{"formula": "reaction Co(iPr-amd)* → Co* + iPr-amd* on Co/Si-terminated CoSi2(110)", "case": "iPr-amd: N,N'-diisopropylacetamidinate", "xc": "RPBE//rev-vdW-DF2", "remark": "this method puts whole depositions too far uphill", "energy change of the surface reaction, each species adsorbed on its own [eV]": -0.44}
{"formula": "AlHCl2 adspecies on the Al termination of RuAl(100)", "xc": "r2SCAN+rVV10//rev-vdW-DF2", "remark": "the same calculation in rev-vdW-DF2 missed its lab check on binding energies", "free energy of adsorption with harmonic vibrational contributions at 200 °C and 10 Pa [eV]": -1.38, "free energy of adsorption with harmonic vibrational contributions at 300 °C and 10 Pa [eV]": -1.11, "free energy of adsorption with harmonic vibrational contributions at 400 °C and 10 Pa [eV]": -0.84}
{"formula": "zirconium-doped rocksalt GaN, dopant site fraction 6.25%, compensating cation-vacancy site fraction 2.08%", "case": "σ = 0, single SQS configuration, Ga44Zr3N48", "xc": "r2SCAN+rVV10", "Ga effective coordination number": 5.9, "mean bond length at Ga sites [Å]": 2.109, "Zr effective coordination number": 5.8, "mean bond length at Zr sites [Å]": 2.179, "N effective coordination number": 5.8, "mean bond length at N sites [Å]": 2.113}
{"formula": "Ni_5 cluster on uncovered β-Mo2N(001)", "case": "lowest-energy structure found, unreacted with the surface", "xc": "r2SCAN+rVV10", "remark": "this method missed its lab check; rests on an intact structure that is metastable against reacting with the surface; the slab's magnetism may be an artefact; the flat form isn't level", "fragmentation energy into adsorbed clusters of 3 and 2 atoms [eV]": 0.57}
{"formula": "one Cd interstitial in carbon-doped oxide (SiCOH) with one in four bridges being CH2", "case": "defect charge +1, E_F at mid-gap, mean over cells (lowest-energy site in each)", "xc": "r2SCAN", "remark": "not checked against measurements; the glass is a bond-switching model", "insertion energy relative to bulk Cd [eV]": 2.35, "formation energy with μ_Cd set to the energy of an isolated Cd atom [eV]": 1.28}
{"formula": "amorphous InGaZnO4 cooled from the melt at 270 K/ps", "case": "Zn atom (bonded to 3 O; to 4 O without the defect; 2.44 Å from the defect) at an O vacancy (charge +2; the missing O was bonded to 1 In, 1 Ga and 2 Zn; nearest metals In at 2.2 Å, Ga at 2.4 Å, Zn at 2.4 Å, Zn at 2.5 Å and In at 3.6 Å)", "xc": "r2SCAN", "remark": "not checked against measurements; a learned potential made the glass; without the cell's charged background, about 0.2 eV higher per unit of positive charge; with the core hole its sign may differ", "Zn 1s XPS binding energy shift (initial-state approximation) referenced to the mean of all Zn sites in the defect-free film [eV]": 0.60, "Zn 1s binding energy shift without final-state effects, relative to the same atom in the absence of the defect [eV]": 0.27}
{"formula": "dissociative attachment process e + GaClBr → Cl + GaBr⁻ in the gas phase", "xc": "ωB97M-V//ωB97X-D3(BJ)", "remark": "not checked against measurements", "thermochemical reaction threshold ΔE(0 K) [eV]": 1.75}
{"formula": "bare W(110) slab", "case": "reaction Hf(NMe2)4 → C8H23HfN4* + H* (by C-H scission; Hf(NMe2)4 = tetrakis(dimethylamido)hafnium) at a full inhibitor layer of benzenethiol (bound by PhSH → C6H5* + S* + ½ H2; 2.0 per nm²), A = 1.48 nm², P = 10 Pa", "xc": "transition-state theory on r2SCAN+rVV10", "remark": "not checked against measurements; a product has no bond to the surface, and might desorb; an unconfirmed saddle; with estimated vibrations", "lg(k_rev/s⁻¹), T = 250 °C": 10.5}
{"formula": "amorphous Ti42Si8N50 with one Ti atom replaced by Sn", "case": "averaged over sites", "xc": "r2SCAN", "remark": "not checked against measurements; a learned potential made the glass", "energy of substitution with Sn and Ti chemical potentials taken from the bulk elements [eV]": 4.42}
{"formula": "otherwise H-covered Si(110)", "case": "reaction PCl3(g) → PCl2* + Cl* (dissociative adsorption) at two bonded surface atoms (bare Si and bare Si), 1.25 nm² cell", "xc": "r2SCAN+rVV10", "ZPE(adsorbed state before reaction) − ZPE(separated reactants) [eV]": 0.05, "zero-point correction to ΔE_rxn, from the separated reactants to the product [eV]": 0.05}
{"formula": "substitutional Ni at a top-layer Si site of the Si-terminated PtSi(011) surface", "case": "unit cell with b < a < c, Ni leaves the site during geometry optimization", "xc": "r2SCAN+rVV10 on rescaled rev-vdW-DF2 geometries", "remark": "the same calculation in rev-vdW-DF2 missed its lab check on pure metals", "energy change on replacing one Si with Ni (solid Si and ferromagnetic solid Ni reservoirs) [eV]": 0.51, "energy of the impurity at this site relative to the same kind of site 5.1 Å deep (negative means more stable here) [eV]": -0.50}
{"formula": "a regular Si-O bond near the interface of amorphous SiO2 on amorphous InGaZnO4 (model 2)", "case": "0.8 Å into the amorphous SiO2 from interface 2, total charge 0, reaction: Si-O + H2 → Si-H + H-O", "xc": "r2SCAN", "remark": "one path at one site in one model; not checked against measurements", "reaction energy [eV]": 1.45}
{"formula": "orthorhombic antipolar ZrO2 (space group No. 61, Pbca) containing calcium on 3.12% of its cation sites and charge-balancing oxygen vacancies on 1.56% of its O sites", "case": "in-plane cell vectors of the polar phase's (001) plane scaled by -1% biaxial strain, own orientation of lowest energy, one special quasi-random Zr31CaO63 cell", "xc": "r2SCAN+rVV10", "remark": "not checked against measurements", "shortest pseudocubic lattice parameter [Å]": 5.014, "intermediate axis length of the pseudocubic unit cell [Å]": 5.129, "longest pseudocubic axis [Å]": 5.220}
{"formula": "bare Ru(0001)", "case": "reaction RuCpEt(CO)2 → Ru(C5H5)Et(CO)* + CO* (RuCpEt(CO)2 = dicarbonyl(cyclopentadienyl)(ethyl)ruthenium) at a full inhibitor layer of bis(dimethylamino)dimethylsilane (bound by SiMe2(NMe2)2 → SiC6H17N2* + ½ H2; 1.9 per nm²), 1.57 nm² cell", "xc": "rev-vdW-DF2//r2SCAN+rVV10", "remark": "not checked against measurements; an unconfirmed saddle; the inhibitors move aside, over an unknown barrier", "ΔE_TS (vs. separated reactants) [eV]": 0.99, "ΔE‡ (from the adsorbed state) [eV]": 1.51, "ΔE_TS, inhibited minus uninhibited surface, each at its best site [eV]": 3.64}
{"formula": "isolated neutral S–Mo diatomic system", "case": "lowest electronic state found, unrestricted calculation", "xc": "scalar-relativistic CCSD(T)", "remark": "less sure, as one determinant describes the pair poorly; unlike r2SCAN's", "N_α − N_β at R = 1.8 Å": 2}
{"formula": "Rh(111) with 1.0×10¹⁴ Br/cm² on its terrace", "case": "etch step *RhBr + *Br → RhBr2(g) (the Rh is an adatom, and takes Br from the terrace), surface area of 0.99 nm² per cell", "xc": "transition-state theory on r2SCAN+rVV10", "remark": "not checked against measurements; r2SCAN+rVV10's magnetism here may be an artefact; the products lie above the transition state; the saddle may be that of another motion", "log10(k [s⁻¹]) of the activated step at 25 °C": 10.4, "log10(k [s⁻¹]) of the activated step at 250 °C": 11.2, "log10(k [s⁻¹]) of the activated step at 600 °C": 11.7}